First-principles data

Formula & Case & Theory & Shortest Al-Si distance [Å] & Shortest Al-Mo distance [Å] & Bader charge of the Al solute [e] & Expansion normal to the boundary, relative to the clean one [Å] \\
\hline
C11b MoSi$_{2}$ bicrystal with Al-for-Si substitution at its (112)[1$\bar{1}$0] symmetric tilt boundary & 1.22 solute atoms per nm² & DFT (r2SCAN) & 2.59 & 2.65 & 1.90 & 0.00 \\